Computed values

## gaseous MgEt(NH2), name: amido(ethyl)magnesium
binary-encounter-Bethe (BEB) theory on G0W0 levels//ωB97X-D3(BJ) results
remark: not checked against measurements
electron energy at the peak of the ionization cross section: 66 eV

## clean rutile GeO₂(110) slab, ordered monolayer of the alcohol C12H26O (R-OH → RO* + H*, R = dodecyl, H* on a surface anion), 2.8 molecules per nm², 1 per cell
rev-vdW-DF2 results
remark: this kind of calculation missed its lab check; sensitive to the slab's thickness
monolayer thickness (from the uncoated surface's top atom to the molecules', not counting H): 8.6 Å

## gallium mononitride, nearest-neighbor Sc_Ga–Nᵢ pair, charge 0, spin 1/2, about C1 symmetry, nucleus: N with 1 N at 1.34 Å, 2 Ga at 1.92 to 1.95 Å and 1 Sc at 2.16 Å, part of the defect, 1.34 Å from the atom with the most spin
DD-PBE0 on HSE06 geometries results
isotropic ¹⁴N hyperfine coupling a: 4.28 MHz
axial ¹⁴N hyperfine coupling b (A∥ = a + 2b): 12.6 MHz
quadrupole coupling eQVzz/h of ¹⁴N: -3.79 MHz
net spin on the atom (in its Voronoi cell): 0.220 electrons

## lone F ad-atom on Al(110)
DFT-PBEsol results
remark: not checked against measurements
adsorption energy from the free atom (negative if bound): -5.770 eV

## α-gallium sesquioxide, Niᵢ, charge +2, 2 unpaired electrons, no free-carrier scattering, 1e20 defects/cm³, averaged over directions
HSE06 (partly with r²SCAN force constants) + T-matrix and Boltzmann transport results
remark: the same calculation in r2SCAN missed its lab check on dopants that give free carriers; the defect's scattering is probably a little low; leaves out scattering by the defect's spin or reorientation
lattice thermal conductivity at 300 K (with only the defect's force-constant change, as if it had no mass): 12.1 W/(m K)

## AlN(0001) with every top Al capped, three quarters by NH₂ and one quarter by NH₃, one impact of a neutral 25 eV Ar atom, incident along the normal, on a line that passes 0.88 Å from H 0.5 Å above the top and 0.77 Å from H 0.3 Å above the top, slab at 0 K, depths below the host's highest atom, negative above it
r²SCAN molecular dynamics results
remark: one trajectory, not a mean
distance from the projectile to its nearest atom (at 110.2 fs): 2.21 Å
distance from the projectile to its nearest atom (at 138.3 fs): 1.99 Å
distance from the projectile to its nearest atom (at 159.3 fs): 2.40 Å
distance from the projectile to its nearest atom (at 177.6 fs): 2.52 Å
distance from the projectile to its nearest atom (at 195.2 fs): 3.21 Å

## amorphous InGaO_x (In/Ga = 1/5), O atom (neighbours Ga at 1.91 Å (which has 5 O), Ga at 1.93 Å (5 O), Ga at 1.94 Å (5 O)), defect-free, quenched sample 8, 1 eV broadening, energy scale calibrated to ZnO's measured peak
r²SCAN with a full core hole results
remark: not checked against measurements; a learned potential made the glass
peak cross-section of the O K-edge absorption (1st of 4 peaks): 0.89 Mb
peak cross-section of the O K-edge absorption (2nd of 4 peaks): 0.83 Mb
peak cross-section of the O K-edge absorption (3rd of 4 peaks): 1.00 Mb
peak cross-section of the O K-edge absorption (4th of 4 peaks): 0.47 Mb

## SiO₂ on strained Si₀.₇₅Ge₀.₂₅(001) lattice-matched in plane to Si, Ge atom (bonded to 3 Si at 2.40 to 2.55 Å; 2.0 Å from the defect's centre; 7.3 Å into the Si0.75Ge0.25 from the interface) at a Ge vacancy (charge 0; 6.3 Å into the Si0.75Ge0.25 from the interface) in a stack
HSE06 ΔSCF results
remark: atoms' shifts narrowly missed their lab check; one small model of the interface; the alloy is an ordered stand-in; not converged with the cell's size
core-level Ge 2p binding-energy shift (relative to the same atom without the defect): -0.18 eV

## gas-phase oxidative addition of CH₃CH₂I to CuI to form Cu(C₂H₅)I₂
r²SCAN-D4//ωB97X-D3(BJ) results
remark: the same calculation in ωB97M-V missed its lab check on transition metals' reaction enthalpies; a species has a lower, rearranged form; the path may end in a higher isomer of the product; a species is a high-lying triplet, not what would really form
reaction enthalpy at 298 K: -18.2 kJ/mol

## OC(O)CCO(ads) → CC(O)O(ads) + CO(ads) on Ir(100)
RPBE//rev-vdW-DF2 results
remark: not checked against measurements
reaction energy (each species adsorbed separately): -1.17 eV

## a-SiO₂ functionalized with OH at 4.1 groups/nm², C atom (bonded to H and 2 C; one of 4 alike) of intact adsorbed MgCp2, coverage 0.69 per nm²
HSE06 ΔSCF on r²SCAN+rVV10 geometries results
remark: not checked against measurements; one small patch, and a learned potential made the glass; the surface is metastable, as it has a lower form; partly dissociated, with a bond stretched by over 18%
core-level C 1s binding-energy shift (relative to C bonded to H, 2 C and Mg in gaseous MgCp2): -0.95 eV

## uncovered, distorted (100) face of TaN in its cubic phase, surface Ta atom (bonded to 5 N, and to Cl of the adsorbate; 0.6 Å below the adsorbate-free surface's top heavy atom) beside reacted SiCl2 (split into ClSi (on N and Ta) and Cl (on Ta)), coverage 0.65 per nm²
PBEsol ΔSCF on r²SCAN+rVV10 geometries results
remark: its lab check passed, but had no case like this; the thin slab distorts; the surface is metastable, as it has a lower form; includes a rearrangement of the slab; the slab is probably too thin, so it may be 0.4 eV off; other products may be lower
core-level Ta 4f7/2 binding-energy shift (relative to the substrate's own line): 0.22 eV

## ZrSiO₄ in the amorphous state, one H2O molecule, at one cell's bottleneck, in a ring of 4 Zr, 3 Si and 7 O atoms, centred 1.6 Å from the nearest atom of the undisturbed glass, closest contact H to O 1.71 Å, at the transition state
r²SCAN+rVV10 results
remark: a learned potential made the glass; for the intact gas, which may also react with the glass
Bader charge of the molecule: -0.02 e
longest bond length in the molecule: 0.990 Å
largest displacement of an atom of the glass: 1.09 Å
strain energy of the glass: 1.03 eV

## Ni replacing Ti at the (131) twin boundary in C54-phase TiSi₂, one solute atom per 0.73 nm², with a the shortest axis and c the longest
DFT-r2SCAN results
remark: not checked against measurements
segregation energy from a substitutional site in bulk TiSi2 (negative if bound) (most stable site): -0.79 eV

## gallium monophosphide, Sn_P, charge +1, spin 1, about C3v symmetry, nucleus: P with 4 Ga at 2.34 to 2.36 Å, 3.9 Å from the atom with the most spin, mean of 3 alike
r²SCAN on HSE06 geometries results
remark: the ground state is unsure
net spin on the atom (in its Voronoi cell): 0.020 electrons

## polar orthorhombic Hf₀.₅Zr₀.₅O₂(111) thin film (space group Pca2_1) with rhodium (111) top and bottom electrodes shorted together, 6 cation planes thick, ordered alloy, fcc Rh strained to fit the film, abrupt single-domain model, polarization counted from cubic fluorite, with 1/2 N added for each outermost cation at its top interface, polarized away from the top interface
TASK on r²SCAN+rVV10 geometries results
remark: not checked against measurements
out-of-plane electric field in the film (negative if it opposes the polarization): -3.6 MV/cm

## germanium (100) surface, initially bare with p(2×2) buckled dimers, with 9.4 × 10¹⁴ Cl atoms/cm² adsorbed, reaction Cl(g) → Cl(surface), 1.28 nm² cell
r²SCAN+rVV10 results
remark: this method missed its lab check on metals; a rebuilt layer, which a real surface needn't reach
mean reaction energy (from zero up to this coverage): -3.23 eV

## pristine tungsten (110) substrate, Cl atom (in BCl2; bonded to B, and to 2 W of the surface) of the adsorbed product of the step BCl3 → BCl2* + Cl*, coverage 0.88 per nm²
r²SCAN ΔSCF on r²SCAN+rVV10 geometries results
remark: not checked against measurements; the product may have lower forms
core-level Cl 2p3/2 binding-energy shift (relative to Cl bonded to B in gaseous BCl3, after adding the adsorbate-free surface's work function): -2.03 eV
initial-state part of the Cl 2p3/2 shift (relative to Cl bonded to B in gaseous BCl3, after adding the adsorbate-free surface's work function): 1.42 eV
final-state (screening) part of the Cl 2p3/2 shift (relative to Cl bonded to B in gaseous BCl3, after adding the adsorbate-free surface's work function): -3.45 eV

## ZnO (P63mc) with Bi on 2.78% of the Zn sites (1.2×10²¹ cm⁻³), periodic array of neutral dopants, at the undoped r2SCAN lattice, no spin-orbit coupling
TASK on r²SCAN geometries results
remark: the same calculation in HSE06 missed its lab check
rise of the absorption edge (undoped host with as many electrons in rigid bands): 1.281 eV
optical effective mass (undoped host with as many electrons in rigid bands): 0.460 m_e
unscreened plasma energy (undoped host with as many electrons in rigid bands): 1.88 eV

## monoclinic HfO2 [P21/c], Os on Hf's site, charge 0, spin 1, about C1 symmetry
PBEsol on HSE06 geometries results
net spin on all the Hf atoms: 0.05 electrons
net spin on all the O atoms: 0.55 electrons
net spin on all the Os atoms: 1.40 electrons

## [Zr(C₆H₅O)(OH)₃(H₂O)₂]⁰(aq), distorted octahedral, singlet, ligand bound by 1 phenolic O; ligand, in any protonation state: phenolate
B3LYP-D4/C-PCM with no outer waters results
O-H bond length of the most positive H: 0.970 Å
zero-point energy: 466.2 kJ/mol
coordination number of Zr: 6

## reaction Sc(MeCp)3(g) + SiH3CH3(g) → ScSi(s) + 3 cyclo[C(CH2)CHCHCHCH](g) + 5/2 H2(g) + CH4(g)
optB88-vdW//rev-vdW-DF2 results
remark: this method missed its lab check, putting depositions too far uphill
electronic reaction energy: 5.25 eV
reaction free energy with each gas at 1 bar (200 °C): 1.88 eV
reaction free energy with each gas at 1 bar (300 °C): 1.28 eV
reaction free energy with each gas at 1 bar (400 °C): 0.68 eV

## bismuth oxyselenide [I4/mmm], cleavage fracture on (001) planes, anti-ThCr2Si2-type structure, with a stepped cut in a cell of 3.89 × 7.79 Å
HSE06 on r²SCAN geometries results
remark: not checked against measurements; the clean faces are a reconstruction, which may need heat to form; may depend on the slab's thickness
relaxed work of separation (both faces together, for the lowest structure found in r2SCAN): 0.737 J/m²

## CH₃O overlayer on Rh(100), 1.16 nm² cell
RPBE//rev-vdW-DF2 results
mean formation energy per adsorbate (8.6 per nm², against CH4(g), H2O(g) and H2(g)): 1.92 eV
mean formation energy per adsorbate (10.3 per nm², against CH4(g), H2O(g) and H2(g)): 2.25 eV

## the reaction Ni(dmap)2* → Ni(CH3N(CH3)CH2C(CH3)O)(dmap)* + H* on Al/Ni-terminated NiAl(110) precovered with 2.4 CH3 per nm², 1.64 nm² cell, dmap: 1-dimethylamino-2-propoxide
rev-vdW-DF2 results
remark: this method missed its lab check on clean surfaces' barriers
activation barrier from the adsorbed reactant: 1.30 eV
energy of the transition state less that on the clean surface, both relative to the gas: 0.12 eV

## moly disilicide [I4/mmm], Cd_Mo
PBEsol on r²SCAN geometries results
remark: not checked against measurements; may not be converged with the cell's size
solution energy (against bulk Cd and bulk Mo): 4.82 eV

## amorphous In-Zn oxide (In:Zn = 2:1), O atom (bonded to 2 In and 1 Zn; to 4 In without the defect; 3.06 Å from the defect) at an O vacancy holding two H (charge 0; as two H on metals; the missing O was bonded to 4 In; nearest metals In at 1.7 Å, In at 2.4 Å, In at 2.4 Å, In at 2.8 Å and Zn at 3.7 Å)
LAK on r²SCAN geometries results
remark: such values missed their lab check; a learned potential made the glass; includes a lasting rearrangement of the glass
quadrupole coupling C_Q of ¹⁷O: 3.14 MHz

## Lu₂Ni₂In [Cmmm], with the a axis shorter than b
r²SCAN + spin-orbit coupling + Boltzmann transport results
remark: the same calculation in r2SCAN missed its lab check
electron mean free path at 295 K, as ρλ over the phonon-limited resistivity (along a): 9.10 nm
electron mean free path at 295 K, as ρλ over the phonon-limited resistivity (along b): 8.37 nm
electron mean free path at 295 K, as ρλ over the phonon-limited resistivity (along c): 8.87 nm
current-weighted electron mean free path at 295 K (along a): 9.86 nm
current-weighted electron mean free path at 295 K (along b): 8.80 nm
current-weighted electron mean free path at 295 K (along c): 9.60 nm

## hydroxylated wurtzite ZnO(0001), with 5.6 bridging OH per nm², N atom (in H3N2; bonded to 2 H and N, and to Zn of the surface; donating an H bond to O) of the adsorbed product of the step OH* + N2H4 → NHNH2* + H2O, coverage 0.92 per nm²
r²SCAN+rVV10 results
remark: the slab has an unscreened polarization field; the product may have lower forms
shortest bond length N-H: 1.02 Å
longest bond length N-H: 1.04 Å
bond length N-N: 1.46 Å
bond length N-Zn (to the surface): 2.06 Å
hydrogen-bond length from H to its acceptor (donated to O): 1.81 Å
height above the adsorbate-free surface's top heavy atom: 0.5 Å

## interstitial C defect in the near-interface region of an Al₂O₃/4H-SiC(0001) stack, 3.6 Å into the 4H-SiC from interface 2, the C face, (000-1), of 4H-SiC against Al2O3, bonded to 1 C + 3 Si at charge +2, bonded to 1 C + 3 Si at charge -2
DFT-HSE06 results
remark: one site in one model; includes a wider rearrangement of the stack; not converged with the cell's size; this method missed its lab check
transition level above valence band of 4H-SiC (-1/-2): 2.39 eV
transition level below conduction band of 4H-SiC (-1/-2): 0.74 eV
transition level above valence band of amorphous Al2O3 (-1/-2): 4.92 eV
transition level below conduction band of amorphous Al2O3 (-1/-2): 0.52 eV

## amorphous InGaO_x (In/Ga = 1/2), O atom (bonded to 2 In and 1 Ga; 2.43 Å from the defect) at an O vacancy holding two H (charge 0; as two H on metals; the missing O was bonded to 2 Ga; nearest metals Ga at 1.7 Å, Ga at 1.9 Å, Ga at 2.6 Å, In at 3.4 Å and In at 3.5 Å)
DFT-r2SCAN results
remark: such values missed their lab check; a learned potential made the glass; includes a lasting rearrangement of the glass
quadrupole coupling C_Q of ¹⁷O: 5.45 MHz
field-gradient asymmetry η: 0.37

## inward diffusion of H at the ferromagnetic Co(0001) surface, the most weakly bound atom of an adsorbed layer of 10.5 H atoms/nm² (5 per cell), with the others left on the surface, from its most stable site on the surface to that up to 2.15 Å deep
BEEF-vdW on rescaled rev-vdW-DF2 geometries results
remark: not checked against measurements
overall barrier (without zero-point energy): 0.77 eV